Simulation summary

Ru(0001) with a (2×2) O adlayer at quarter-monolayer coverage in hcp hollows, gain peak (mostly the symmetric C-H stretch of CH3 bonded to In) in the infrared difference spectrum (after less before, reacting groups only, field normal to the surface, 20 cm-1 line width) of the step InMe3 → InMe2* + Me*, 1.0 nm² cell / r2SCAN+rVV10 (remark: not checked against measurements; the product may have lower forms) / IR intensity increase ΔI per cell, as one line of the same peak height: 1.3 km/mol
amorphous SiO$_{2}$ with a surface OH density of 4.1 nm⁻², gain peak (mostly the symmetric C-H stretch of CH3 bonded to C) in the infrared difference spectrum (after less before, reacting groups only, field normal to the surface, 20 cm-1 line width) of the step O-H* + SiMe3(NEt2) → O-SiMe2(NEt2)* + CH4, 1.5 nm² cell / r2SCAN+rVV10 (remark: not checked against measurements; one small patch, and a learned potential made the glass; the product may have lower forms) / IR intensity increase ΔI per cell, as one line of the same peak height: 12 km/mol
H–Si(100)(2×1) with one Si–H bond per dimer atom, gain peak (mostly the Si-H stretch of SiH bonded to three Si; the highest in wavenumber of 3 such) in the infrared difference spectrum (after less before, reacting groups only, field normal to the surface, 20 cm-1 line width) of the step Si-H* + Ir(acac)3 → Si-Ir(acac)2* + Hacac, 1.2 nm² cell / r2SCAN+rVV10 (remark: not checked against measurements; the product may have lower forms) / IR intensity increase ΔI per cell, as one line of the same peak height: 7.1 km/mol
bare Ir(111), gain peak (mostly the C-C stretch of CH bonded to two C and Pt) in the infrared difference spectrum (after less before, reacting groups only, field normal to the surface, 20 cm-1 line width) of the step Pt(MeCp)Me3 → C9H15Pt* + H* (Pt(MeCp)Me3 dissociates at a C-H bond of the ring's methyl), 1.0 nm² cell / r2SCAN+rVV10 (remark: not checked against measurements; the product may have lower forms) / IR intensity increase ΔI per cell, as one line of the same peak height: 4.2 km/mol